hafnium silicate (P4̄2₁m, tetragonal), (100) surface plane, slab thickness = 4.5 Å by PBE -> electron affinity (EA) 2.9 eV
rutile-type silica, (110) surface plane, slab thickness = 11.9 Å by PBE -> electron affinity (EA) 4.1 eV [measured: SiO2 (amorphous): electron affinity = 0.9 eV (298 K)]